ωB97X-D3(BJ) run on gaseous Se(SiH3)2⁺, doublet, cation of: bis(silyl)selenium finished: distance from the selenium centre to a ligand silicon atom = 2.359 angstrom, bond angle ∠(Si–Se–Si) = 94 degrees
PBE0-D3(BJ) run on gaseous Se(SiH3)2 finished: Se-Si bond distance, center to ligand = 2.276 angstrom, intrinsic atomic orbital (IAO) charge of the central Se atom = -0.35 e, QTAIM charge on the central Se = -1.24 e
ωB97X-D3(BJ) run on gaseous Se(SiMe3)F⁻, doublet, rearranged, anion of: fluoro(trimethylsilyl)selenium finished: Se-Si internuclear distance = 2.368 angstrom, Se-F internuclear distance = 2.764 angstrom
ωB97X-D3(BJ) run on gaseous Se(SiMe3)2, name: bis(trimethylsilyl)selenium finished: distance from the selenium centre to a ligand silicon atom = 2.275 angstrom, bond angle ∠(Si–Se–Si) = 103 degrees